Calculated properties

compound & symmetry & case & method & result \\
\hline
SnTaZr$_{2}$Se$_{8}$ & No. 6 & free-standing 2D crystal, 2-layer & r2SCAN+D3(BJ) & vacuum work function 5.44 eV \\
MgLiFrTe$_{2}$ & No. 119 & (100)-oriented surface, slab thickness = 6.9 Å & r2SCAN+D3(BJ)-ATM & specific surface energy 0.55 J/m2 \\